Calculated properties

CaPd4Ge2 (P42/mnm)
functional: r²SCAN
energy of formation: -0.68 eV/atom

NaLaP₄O₁₂ (P2₁/c)
functional: r²SCAN
volume: 13.4 Å³/atom

C₇H₇ClCuNO₂ (P2₁/c)
functional: r2SCAN+rVV10
shear modulus: 7.9 GPa
Young's modulus: 20.8 GPa
Poisson ratio: 0.32
density: 2.09 g/cm³
hydrostatic bulk modulus: 16.8 GPa
universal anisotropy index: 5.4

Sc₂Zr₂Ag (I4/mmm)
functional: r²SCAN
resistivity times mean free path along worst axis: 16.2 ×10⁻¹⁶ Ω m²